First-principles data

[rev-vdW-DF2] atomic O adsorbed on Si-terminated Mo3Si(110) precovered with 17.0 O per nm², 1.35 nm² cell (remark: the surface itself rearranges; the layer rearranges into a lower form than its reference; an adsorbed state may be short-lived; the layer has a lower arrangement that the search missed; the search may have missed a lower arrangement of the layer; may include a further rebuilding of the surface): d_min(O–Si), adsorbate O to surface Si = 1.65 angstrom, d_min(O–Mo), adsorbate O to surface Mo = 2.02 angstrom
[rev-vdW-DF2] atomic O on tetragonal-phase WSi₂(112), Si termination, precovered by 12.1 O per nm², 1.24 nm² surface supercell (remark: the surface itself rearranges; the layer rearranges into a higher form than its reference, and a lower one may exist; may include a further rebuilding of the surface): d_min(O–Si), adsorbate O to surface Si = 1.69 angstrom, d_min(O–W), adsorbate O to surface W = 1.94 angstrom